Simulation summary

Crystal, System, Method, Remark, Impurity segregation energy with respect to the substitutional position in bulk Mo (negative = attractive) [eV]
Hf at the Σ13 (431)[-111] symmetric tilt grain boundary in bcc Mo, "substituting for Mo 2.3 Å from the boundary plane, one solute atom per 1.01 nm²", DFT-r2SCAN, this method missed its lab check, 0.17